Calculated properties

1. Cd2SeTe in P3m1: GAM V/N 35.0 Å³/atom
2. intermetallic W₂IrCo in Pmmm: PET-OMat-S (machine-learned potential) V/N 14.3 Å³/atom
3. HfGe₄SiN₈ in R3m: SCAN+rVV10 V/N 10.2 Å³/atom
4. ordered MgSe₀.₇₅Te₀.₂₅ in R3m: DFT-r2SCAN V/N 28.0 Å³/atom
5. HfReSn₂S₈ (hafnium rhenium tin sulfide) in C2/m: PET-MAD-S 1.6 (machine-learned potential) V/N 22.9 Å³/atom
6. CaMgTe₂ (calcium magnesium telluride) in R-3m: DFT-PBEsol V/N 28.4 Å³/atom
7. ordered Mg₀.₇₅Zn₀.₂₅O in Pmm2: WC V/N 11.3 Å³/atom
8. GaAl₂P₂Sb in I-4m2: PET-MAD-S 1.6+D3(BJ) (machine-learned potential) V/N 22.8 Å³/atom